Relaxed structures from a DFT study of Li on Zn's site at the S core of the 30° Shockley partial in ZnS (F-43m)

They can include metastable forms and reference structures, such as a clean host or a free molecule. Learned potentials proposed many of the starting structures, and made any amorphous part.

The defect in the dipole's cell (LiS288Zn287, net moment 1 μB), relaxed in r2SCAN:
576
Lattice="20.4859 -18.6917 0.9476 19.2474 18.6917 -1.1336 0 0 15.2456" pbc="T T T"
Zn 12.668 9.681 -0.464
Zn 25.9 9.766 -0.526
S 12.697 12.043 -0.462
S 25.897 12.075 -0.487
S 21.553 5.838 -0.363
Zn 17.102 6.58 -0.365
Zn 23.73 6.642 -0.422
S 17.1 8.922 -0.399
S 23.713 8.96 -0.441
Zn 19.298 9.71 -0.394
S 19.315 12.044 -0.376
Zn 14.914 12.799 -0.39
Zn 21.517 12.845 -0.404
Zn 21.612 3.513 -0.277
S 21.552 15.172 -0.34
Zn 17.186 15.938 -0.302
S 24.027 -0.395 -0.066
Zn 13.075 0.365 -0.057
Zn 19.622 0.394 -0.077
Zn 26.155 0.445 -0.1
S 11.003 -0.571 0.007
S 17.463 -0.399 -0.047
S 22.009 -3.496 0.103
Zn 17.575 -2.724 0.113
Zn 24.201 -2.734 0.12
S 15.407 -3.523 0.204
S 28.752 -3.436 0.221
Zn 15.451 -5.84 0.269
Zn 28.738 -5.828 0.306
S 13.28 -6.673 0.401
Zn 11.051 -2.812 0.402
Zn 30.993 -2.778 0.54
Zn 8.852 -5.842 0.553
S 8.842 -3.54 0.625
S 35.447 -3.543 0.627
Zn 4.512 -2.707 0.743
S 31.182 -0.397 0.81
S 37.778 -0.412 0.758
Zn 9.057 0.414 0.817
Zn 35.612 0.382 0.804
S 4.571 -0.386 0.859
Zn 2.418 0.42 0.914
S 35.745 2.711 0.986
Zn 4.822 3.515 1.045
Zn 31.47 3.605 1.116
S 9.374 2.68 1.206
S 31.447 5.899 1.187
Zn 7.129 6.615 1.203
Zn 29.258 0.631 1.319
S 29.255 2.876 1.35
Zn 11.566 3.358 1.448
S 11.565 5.759 1.395
Zn 27.02 6.693 1.357
S 13.779 8.908 1.449
S 27.012 8.995 1.37
Zn 24.812 12.872 1.43
S 18.241 5.826 1.548
S 24.852 5.862 1.481
Zn 13.754 6.545 1.487
Zn 20.429 6.612 1.541
S 20.414 8.942 1.511
Zn 15.982 9.682 1.503
Zn 22.606 9.742 1.47
S 16.012 12.031 1.517
S 22.613 12.065 1.494
Zn 18.22 12.818 1.534
S 16.119 2.711 1.601
S 22.735 2.724 1.639
Zn 18.3 3.491 1.632
Zn 24.884 3.549 1.558
S 18.267 15.157 1.598
Zn 20.481 15.965 1.577
S 20.735 -0.394 1.847
S 27.327 -0.378 1.834
Zn 16.323 0.385 1.834
Zn 22.896 0.401 1.823
S 14.173 -0.408 1.89
S 23.058 -15.941 2.027
S 18.691 -3.502 2.029
S 25.358 -3.478 2.044
Zn 20.874 -2.726 1.998
Zn 18.709 -15.173 2.058
S 18.764 -12.842 2.131
S 25.372 -12.821 2.108
Zn 20.977 -12.053 2.096
S 20.989 -9.714 2.124
Zn 23.198 -8.942 2.122
S 23.187 -6.594 2.096
Zn 18.749 -5.831 2.105
Zn 25.391 -5.835 2.128
Zn 14.272 -2.725 2.094
Zn 27.568 -2.749 2.09
Zn 14.414 -12.04 2.223
S 27.614 -9.704 2.191
Zn 16.589 -8.937 2.18
S 16.56 -6.615 2.176
S 29.851 -6.601 2.229
S 14.394 -9.731 2.276
Zn 29.834 -8.981 2.269
Zn 12.163 -5.877 2.3
S 12.134 -3.585 2.298
Zn 9.97 -8.932 2.395
S 9.955 -6.629 2.444
Zn 32.076 -5.885 2.386
S 32.116 -3.518 2.449
Zn 34.358 -2.773 2.535
S 5.589 -3.505 2.632
Zn 7.797 -2.685 2.55
S 7.846 -0.374 2.667
S 34.487 -0.423 2.699
Zn 5.707 0.433 2.743
Zn 32.358 0.428 2.738
Zn 38.886 0.394 2.675
S 1.323 -0.391 2.817
Zn 34.699 3.524 2.902
S 32.482 2.738 3.005
S 5.93 2.761 2.969
Zn 8.214 3.457 3.026
S 8.212 5.829 3.137
Zn 30.35 6.686 3.107
S 10.454 8.924 3.244
Zn 28.118 3.646 3.267
S 28.143 5.931 3.252
Zn 10.439 6.544 3.272
Zn 12.665 9.676 3.345
Zn 25.901 9.768 3.286
S 12.694 12.039 3.349
S 25.897 12.077 3.325
S 12.785 2.682 3.402
S 14.913 5.812 3.407
S 21.552 5.838 3.449
Zn 17.108 6.586 3.447
Zn 23.73 6.642 3.39
S 17.103 8.927 3.413
S 23.714 8.961 3.371
Zn 19.302 9.714 3.418
S 19.321 12.049 3.436
Zn 14.912 12.797 3.422
Zn 21.523 12.85 3.407
S 26.007 2.752 3.469
Zn 14.966 3.468 3.49
Zn 21.608 3.511 3.536
S 21.564 15.18 3.471
Zn 17.186 15.936 3.51
S 19.437 2.718 3.555
S 24.026 -0.394 3.743
Zn 19.6 0.391 3.734
Zn 26.154 0.447 3.711
S 10.967 -0.536 3.81
S 17.433 -0.394 3.765
Zn 13.014 0.37 3.78
Zn 21.989 -15.163 3.931
S 22.009 -3.496 3.914
Zn 17.558 -2.721 3.924
Zn 24.2 -2.734 3.931
S 19.772 -15.963 3.96
S 22.059 -12.824 4.002
Zn 17.687 -12.052 4.044
Zn 24.283 -12.053 4.003
S 24.301 -9.701 4.034
Zn 19.887 -8.941 4.031
S 19.865 -6.607 4.011
S 26.523 -6.573 4.047
Zn 22.062 -5.836 3.995
S 15.383 -3.507 4.014
S 28.752 -3.437 4.033
S 15.481 -12.848 4.116
S 17.686 -9.725 4.079
Zn 26.514 -8.936 4.081
Zn 15.441 -5.826 4.08
Zn 28.739 -5.828 4.117
Zn 13.287 -8.939 4.185
S 13.259 -6.631 4.213
Zn 11.029 -2.74 4.224
S 11.08 -9.704 4.289
Zn 8.852 -5.84 4.364
S 8.839 -3.54 4.436
S 35.447 -3.545 4.438
Zn 30.993 -2.777 4.351
Zn 4.526 -2.697 4.549
S 31.181 -0.397 4.621
S 37.777 -0.413 4.572
Zn 9.069 0.395 4.609
Zn 35.611 0.381 4.616
S 4.615 -0.367 4.661
Zn 2.444 0.416 4.723
S 35.744 2.71 4.797
Zn 4.837 3.526 4.871
Zn 31.47 3.607 4.926
S 9.308 2.715 4.988
S 31.447 5.901 4.997
Zn 7.116 6.613 5.026
Zn 29.257 0.632 5.129
S 29.254 2.877 5.16
Zn 11.559 3.393 5.238
S 11.555 5.774 5.21
Zn 27.02 6.695 5.169
S 27.014 8.998 5.182
Zn 24.815 12.878 5.242
S 24.853 5.863 5.292
Zn 13.76 6.546 5.299
S 13.776 8.907 5.261
S 20.414 8.943 5.323
Zn 15.982 9.682 5.314
Zn 22.606 9.744 5.282
S 16.012 12.031 5.328
S 22.616 12.069 5.307
Zn 18.221 12.818 5.345
S 16.119 2.709 5.423
Zn 18.301 3.49 5.449
Zn 24.883 3.549 5.369
S 18.24 5.825 5.361
Zn 20.428 6.612 5.353
S 18.272 15.157 5.408
Zn 20.486 15.966 5.386
S 22.735 2.724 5.45
S 20.731 -0.395 5.65
S 27.327 -0.378 5.644
Zn 22.892 0.401 5.63
S 14.14 -0.405 5.724
Zn 16.3 0.382 5.662
S 23.086 -15.94 5.826
S 18.686 -3.502 5.834
Zn 20.869 -2.726 5.806
Zn 18.707 -15.173 5.872
S 18.763 -12.842 5.943
S 25.371 -12.819 5.915
Zn 20.974 -12.05 5.909
S 20.987 -9.712 5.936
Zn 23.195 -8.94 5.935
S 23.187 -6.593 5.907
Zn 18.747 -5.831 5.913
Zn 25.39 -5.833 5.941
S 25.358 -3.477 5.855
Zn 14.258 -2.721 5.919
Zn 27.568 -2.749 5.901
Zn 14.412 -12.034 6.029
S 27.617 -9.715 5.993
Zn 16.588 -8.934 5.988
S 16.556 -6.613 5.979
S 29.851 -6.605 6.04
S 14.391 -9.724 6.076
Zn 29.837 -8.982 6.084
Zn 12.147 -5.836 6.125
S 12.099 -3.533 6.136
Zn 9.971 -8.926 6.208
Zn 32.076 -5.887 6.198
S 9.952 -6.622 6.258
S 32.115 -3.52 6.26
Zn 34.356 -2.774 6.346
S 5.594 -3.494 6.445
Zn 7.808 -2.698 6.364
S 7.906 -0.375 6.485
S 34.485 -0.425 6.509
Zn 32.356 0.428 6.548
Zn 38.895 0.394 6.483
S 1.336 -0.389 6.621
Zn 5.743 0.424 6.567
Zn 34.696 3.524 6.71
S 32.48 2.737 6.814
S 5.925 2.758 6.787
Zn 8.175 3.5 6.86
S 8.207 5.853 6.949
Zn 30.35 6.684 6.917
Zn 28.118 3.645 7.078
S 28.143 5.931 7.063
Zn 10.442 6.553 7.102
S 10.454 8.928 7.06
Zn 25.9 9.768 7.098
S 25.896 12.078 7.138
S 12.743 2.672 7.195
S 14.902 5.8 7.22
Zn 23.73 6.642 7.201
S 17.099 8.921 7.224
S 23.713 8.961 7.182
Zn 12.666 9.676 7.16
Zn 19.298 9.711 7.229
S 12.694 12.038 7.161
S 19.319 12.047 7.247
Zn 14.912 12.797 7.234
Zn 21.521 12.85 7.219
S 26.007 2.752 7.28
Zn 14.94 3.452 7.3
Zn 21.611 3.511 7.348
S 21.552 5.838 7.261
Zn 17.1 6.578 7.259
S 21.565 15.18 7.283
Zn 17.186 15.936 7.32
S 19.441 2.717 7.367
Zn 19.606 0.389 7.541
Zn 26.154 0.446 7.52
S 17.442 -0.399 7.571
S 24.026 -0.394 7.55
Zn 12.963 0.354 7.587
Zn 22.003 -15.164 7.736
S 22.008 -3.496 7.721
Zn 17.558 -2.725 7.733
Zn 24.199 -2.733 7.741
S 19.783 -15.963 7.767
S 22.061 -12.825 7.81
Zn 24.281 -12.051 7.821
S 24.301 -9.702 7.843
Zn 19.885 -8.939 7.842
S 19.864 -6.606 7.818
Zn 22.06 -5.835 7.805
S 15.385 -3.516 7.821
S 28.752 -3.439 7.844
S 15.479 -12.848 7.921
Zn 17.684 -12.051 7.854
S 17.684 -9.725 7.886
Zn 26.517 -8.944 7.892
S 26.524 -6.58 7.856
Zn 15.443 -5.833 7.889
Zn 28.738 -5.83 7.93
Zn 13.287 -8.943 7.989
S 13.259 -6.636 8.012
S 11.08 -9.705 8.1
Zn 11.026 -2.743 8.082
Zn 8.853 -5.842 8.182
S 35.447 -3.546 8.249
Zn 30.993 -2.779 8.163
S 8.839 -3.54 8.256
Zn 4.526 -2.697 8.366
S 11.054 -0.517 8.395
S 31.181 -0.399 8.432
S 37.778 -0.413 8.377
Zn 9.009 0.416 8.427
Zn 35.611 0.382 8.424
S 4.625 -0.366 8.47
Zn 2.451 0.415 8.532
S 35.744 2.711 8.604
Zn 4.835 3.524 8.704
Zn 31.469 3.604 8.737
S 9.278 2.732 8.769
S 31.446 5.898 8.807
Zn 29.256 0.63 8.94
Zn 7.113 6.615 8.86
S 29.254 2.875 8.971
S 11.55 5.76 9.027
Zn 27.02 6.692 8.98
S 27.011 8.994 8.993
Zn 11.54 3.372 9.056
S 24.852 5.862 9.103
Zn 13.753 6.539 9.116
S 13.774 8.901 9.074
S 20.411 8.941 9.133
Zn 15.979 9.678 9.126
Zn 22.604 9.742 9.093
S 16.01 12.027 9.139
S 22.613 12.066 9.118
Zn 24.811 12.874 9.055
S 16.116 2.701 9.226
Zn 24.885 3.549 9.181
S 18.237 5.822 9.172
Zn 20.425 6.61 9.164
Zn 18.219 12.816 9.156
S 18.268 15.155 9.219
Zn 20.481 15.965 9.197
S 22.737 2.724 9.261
Zn 18.296 3.488 9.257
Zn 22.898 0.401 9.44
S 14.194 -0.423 9.539
S 20.739 -0.396 9.457
S 27.325 -0.379 9.454
Zn 16.333 0.374 9.479
S 23.084 -15.941 9.637
S 18.691 -3.506 9.641
Zn 20.873 -2.727 9.616
Zn 18.706 -15.172 9.676
S 25.371 -12.82 9.726
Zn 20.974 -12.049 9.72
S 20.986 -9.712 9.745
Zn 23.194 -8.94 9.747
S 23.185 -6.593 9.716
Zn 18.749 -5.834 9.723
S 25.357 -3.478 9.664
Zn 14.274 -2.731 9.738
Zn 27.567 -2.75 9.712
S 18.763 -12.841 9.751
Zn 14.413 -12.042 9.837
S 27.616 -9.713 9.806
Zn 16.589 -8.94 9.798
S 16.56 -6.62 9.786
Zn 25.39 -5.835 9.75
S 14.394 -9.734 9.879
Zn 29.836 -8.981 9.903
S 29.85 -6.604 9.853
Zn 12.163 -5.885 9.945
Zn 9.969 -8.935 10.021
Zn 32.076 -5.887 10.011
S 12.132 -3.595 9.965
S 9.953 -6.632 10.072
S 32.115 -3.52 10.071
Zn 34.357 -2.774 10.157
Zn 7.801 -2.694 10.184
S 5.59 -3.5 10.259
S 7.87 -0.377 10.319
S 34.486 -0.424 10.319
Zn 38.889 0.394 10.289
S 1.329 -0.39 10.423
Zn 5.717 0.432 10.405
Zn 32.357 0.427 10.359
Zn 34.699 3.522 10.521
S 32.482 2.737 10.625
S 5.919 2.76 10.607
Zn 8.192 3.482 10.706
Zn 30.349 6.676 10.729
S 8.204 5.846 10.768
Zn 28.118 3.641 10.89
S 28.141 5.927 10.874
Zn 10.434 6.544 10.924
S 10.453 8.923 10.873
Zn 25.899 9.764 10.909
S 25.893 12.073 10.95
S 12.745 2.644 10.999
S 14.899 5.79 11.031
Zn 23.73 6.641 11.012
S 17.097 8.917 11.035
S 23.711 8.959 10.993
Zn 12.664 9.674 10.974
Zn 19.295 9.707 11.04
S 12.693 12.037 10.973
Zn 14.911 12.796 11.045
Zn 21.516 12.845 11.031
S 26.007 2.75 11.092
Zn 14.935 3.439 11.104
S 21.552 5.838 11.071
Zn 17.095 6.573 11.07
S 19.315 12.043 11.058
S 21.554 15.174 11.094
Zn 17.184 15.937 11.131
S 19.443 2.718 11.175
Zn 21.612 3.513 11.158
Zn 26.154 0.445 11.332
S 17.476 -0.404 11.383
S 24.026 -0.395 11.363
Zn 12.989 0.328 11.388
Zn 19.631 0.393 11.354
Zn 21.988 -15.161 11.542
S 22.008 -3.496 11.533
Zn 17.574 -2.73 11.545
S 19.771 -15.963 11.573
S 22.06 -12.823 11.619
Zn 24.285 -12.052 11.64
S 19.864 -6.607 11.631
Zn 22.061 -5.836 11.618
S 15.408 -3.531 11.632
Zn 24.2 -2.735 11.553
S 15.479 -12.85 11.733
Zn 17.686 -12.053 11.666
S 17.684 -9.726 11.699
S 24.3 -9.7 11.653
Zn 19.886 -8.941 11.655
Zn 26.516 -8.94 11.707
S 26.522 -6.576 11.666
Zn 15.453 -5.846 11.701
Zn 28.738 -5.828 11.742
S 28.752 -3.437 11.655
Zn 13.295 -8.977 11.801
S 13.28 -6.677 11.823
S 11.08 -9.715 11.911
Zn 11.045 -2.835 11.892
Zn 8.849 -5.85 11.994
Zn 30.993 -2.778 11.974
S 8.834 -3.548 12.072
S 35.446 -3.546 12.06
Zn 4.514 -2.703 12.177
S 11.028 -0.576 12.172
S 31.182 -0.398 12.244
S 37.777 -0.413 12.187
Zn 35.611 0.382 12.236
S 4.586 -0.38 12.28
Zn 2.427 0.42 12.342
Zn 8.965 0.431 12.257
S 35.744 2.711 12.418
Zn 4.815 3.517 12.532
Zn 31.47 3.602 12.549
S 9.299 2.692 12.562
S 31.447 5.895 12.62
Zn 7.133 6.607 12.705
Zn 29.256 0.629 12.753
S 29.254 2.874 12.783
Zn 11.508 3.354 12.848
S 11.552 5.752 12.838
Zn 27.019 6.689 12.791
S 27.01 8.991 12.804
S 24.851 5.861 12.915
Zn 13.746 6.535 12.924
S 13.776 8.9 12.884
S 20.411 8.941 12.945
Zn 15.979 9.678 12.937
Zn 22.604 9.74 12.904
S 22.611 12.064 12.929
Zn 24.809 12.874 12.866
S 16.12 2.704 13.034
Zn 24.885 3.548 12.992
S 18.239 5.824 12.982
Zn 20.426 6.611 12.974
S 16.01 12.027 12.95
Zn 18.217 12.816 12.967
S 18.265 15.155 13.031
Zn 20.478 15.965 13.009
S 22.736 2.723 13.073
Zn 18.299 3.49 13.066
S 14.223 -0.431 13.322
S 20.744 -0.395 13.277
S 27.325 -0.379 13.266
Zn 16.355 0.379 13.271
Zn 22.903 0.401 13.255
S 23.054 -15.941 13.438
Zn 20.877 -2.727 13.43
Zn 18.708 -15.173 13.491
S 25.375 -12.819 13.536
Zn 20.977 -12.053 13.533
S 23.186 -6.594 13.529
Zn 18.751 -5.834 13.538
S 18.697 -3.506 13.459
S 25.357 -3.478 13.477
Zn 14.292 -2.742 13.538
Zn 27.567 -2.75 13.524
S 18.763 -12.841 13.564
S 20.987 -9.714 13.558
S 27.615 -9.707 13.613
Zn 16.591 -8.943 13.613
Zn 23.197 -8.942 13.56
S 16.563 -6.622 13.605
Zn 25.39 -5.836 13.563
Zn 14.415 -12.048 13.653
S 14.396 -9.741 13.7
Zn 29.834 -8.982 13.717
S 29.851 -6.602 13.663
Zn 12.176 -5.931 13.744
Zn 9.968 -8.942 13.831
Zn 32.076 -5.886 13.821
S 12.168 -3.649 13.754
S 9.955 -6.64 13.881
S 32.116 -3.518 13.882
Zn 34.358 -2.773 13.969
Zn 7.788 -2.671 13.995
S 5.583 -3.503 14.069
S 7.814 -0.364 14.136
S 34.488 -0.423 14.132
Zn 38.885 0.395 14.104
S 1.321 -0.391 14.241
Zn 32.359 0.427 14.172
Zn 5.662 0.452 14.209
Zn 34.699 3.523 14.336
S 5.856 2.735 14.406
S 32.482 2.737 14.439
Li 8.166 3.455 14.514
Zn 30.349 6.677 14.541
S 8.216 5.862 14.586
Zn 28.118 3.642 14.702
S 28.141 5.927 14.686
Zn 10.408 6.544 14.723
S 10.464 8.934 14.681
S 12.762 2.666 14.812
S 14.908 5.804 14.84
S 26.007 2.75 14.904
Zn 14.945 3.457 14.912
S 19.442 2.719 14.987
S 19.773 -15.963 15.39
Zn 21.997 -15.168 15.361
S 22.063 -12.827 15.433
Zn 24.29 -12.058 15.445
S 19.865 -6.607 15.447
Zn 22.062 -5.836 15.43
Zn 17.686 -12.053 15.479
S 17.685 -9.726 15.514
S 24.303 -9.703 15.466
Zn 19.887 -8.941 15.467
Zn 26.521 -8.945 15.516
S 26.524 -6.577 15.479
S 15.48 -12.85 15.551
Zn 13.295 -8.974 15.62
S 11.081 -9.714 15.724
